## grattarolaite (Fe3O3(PO4)) (R3m)
DFT (HSE06) results
Eg (HSE06 starting point for G₀W₀): 3.81 eV

## calcite-type VBO3
DFT (HSE06) results
Eg (HSE06 starting point for G₀W₀): 2.83 eV